DFT results

hexagonal Mg$_{3}$Y$_{3}$PdSi$_{2}$ in P-62m, no. 189 by SCAN => density of states within about 0.2 eV of the Fermi level 0.350 states/eV per atom
rhombohedral MgSn$_{2}$ in R-3m, no. 166 by vdW-DF2 => density of states within about 0.2 eV of the Fermi level 0.350 states/eV per atom, mean Fermi velocity 6.481 10⁵ m/s
orthorhombic CaIr$_{2}$B$_{2}$ in Fddd, no. 70 by r²SCAN => density of states within about 0.2 eV of the Fermi level 0.150 states/eV per atom
tetragonal YSi$_{2}$ in I4/mmm, no. 139 by PBEsol => density of states within about 0.2 eV of the Fermi level 0.387 states/eV per atom, mean Fermi velocity 7.367 10⁵ m/s
orthorhombic ordered W$_{0.125}$Mo$_{0.875}$ in Cmmm, no. 65 by PBEsol => density of states within about 0.2 eV of the Fermi level 0.547 states/eV per atom
Cu3Au-type TaIr$_{3}$, pressurized to 6 GPa by HISS => density of states within about 0.2 eV of the Fermi level 0.186 states/eV per atom, mean Fermi velocity 8.944 10⁵ m/s
NbMoSi4 in C2/m, at 6 GPa by optB88-vdW => density of states within about 0.2 eV of the Fermi level 0.271 states/eV per atom
SrAuP in P-6m2 by HSE06 => density of states within about 0.2 eV of the Fermi level 0.094 states/eV per atom
orthorhombic V$_{3}$Cu$_{5}$ in Amm2, no. 38 by r²SCAN (remark: doubtful) => density of states within about 0.2 eV of the Fermi level 0.589 states/eV per atom, spin polarisation near the Fermi level 2.44 %, largest spin moment on one atom 2.076 μB
hexagonal Nb$_{3}$CoAl$_{3}$Ga$_{2}$ in P-62m, no. 189, in the unit cell of Nb$_{3}$CoAl$_{3}$Si$_{2}$ by LDA => density of states within about 0.2 eV of the Fermi level 1.046 states/eV per atom, largest spin moment on one atom 0.000 μB
rhombohedral ZnSiAs$_{2}$ in R3m, no. 160, (11-20) in-plane biaxial strain of -2% by HSE06 => density of states within about 0.2 eV of the Fermi level 0.051 states/eV per atom, energy relative to the unstrained cell 7.085 meV/atom, mean in-plane stress, positive in tension -2.615 GPa
MgCuAl in Imma by PBEsol => density of states within about 0.2 eV of the Fermi level 0.249 states/eV per atom, shear modulus (Hill average) 56.59 GPa, Young's modulus (Hill average) 140.0 GPa, Drude plasma energy (mean over directions) 5.457 eV, resistivity times mean free path, ρλ (mean over directions) 15.68 10⁻¹⁶ Ω m², Poisson's ratio (Hill average) 0.237
orthorhombic NbNi$_{2}$ in Cmcm, no. 63 by PBEsol => density of states within about 0.2 eV of the Fermi level 0.717 states/eV per atom, shear modulus (Hill average) 63.15 GPa, Young's modulus (Hill average) 172.7 GPa, Poisson's ratio (Hill average) 0.367, longitudinal speed of sound in a polycrystal 5.746 km/s, transverse speed of sound in a polycrystal 2.634 km/s
tetragonal TaHfWMo in P4mm, no. 99, in the unit cell of TaNbWMo by HSE06 => density of states within about 0.2 eV of the Fermi level 0.920 states/eV per atom, mean Fermi velocity 6.079 10⁵ m/s
Sc6Ga2O in Fm-3m by SCAN (remark: doubtful: the average over energy may be far from the value at the Fermi level itself, and can even change the other way) => density of states within about 0.2 eV of the Fermi level 1.030 states/eV per atom
tetragonal LaAuGa$_{6}$ in P4/mmm, no. 123 by r2SCAN-L => density of states within about 0.2 eV of the Fermi level 0.273 states/eV per atom
cubic ZrV$_{4}$W in F-43m, no. 216 by LDA => density of states within about 0.2 eV of the Fermi level 1.477 states/eV per atom
rhombohedral Ba$_{2}$CoGa in R3m, no. 160, in the unit cell of Ba$_{2}$PtGa by r²SCAN => density of states within about 0.2 eV of the Fermi level 1.148 states/eV per atom
trigonal TiMo$_{2}$Se$_{6}$ in P3m1, no. 156, (0001) in-plane biaxial strain of -0.5% by MS-B86bl => density of states within about 0.2 eV of the Fermi level 0.133 states/eV per atom
tetragonal RuNiRh in I4mm, no. 107 by HSE06 => density of states within about 0.2 eV of the Fermi level 0.758 states/eV per atom, mean Fermi velocity 5.611 10⁵ m/s
orthorhombic Hf$_{3}$VN$_{4}$ in Pmm2, no. 25 by PBEsol => density of states within about 0.2 eV of the Fermi level 0.452 states/eV per atom, shear modulus (Hill average) 151.9 GPa, Young's modulus (Hill average) 386.2 GPa, Poisson's ratio (Hill average) 0.271, longitudinal speed of sound in a polycrystal 6.236 km/s, transverse speed of sound in a polycrystal 3.494 km/s
cubic NbPtCu$_{4}$ in F-43m, no. 216, (110) in-plane biaxial strain of +1.6% by PBEsol => density of states within about 0.2 eV of the Fermi level 0.607 states/eV per atom, energy relative to the unstrained cell 6.940 meV/atom, mean in-plane stress, positive in tension 5.357 GPa
hexagonal TaNi$_{6}$In in P-6m2, no. 187 by HISS => density of states within about 0.2 eV of the Fermi level 0.296 states/eV per atom
orthorhombic RuB$_{2}$, (010) in-plane biaxial strain of -0.5% by LDA => density of states within about 0.2 eV of the Fermi level 0.210 states/eV per atom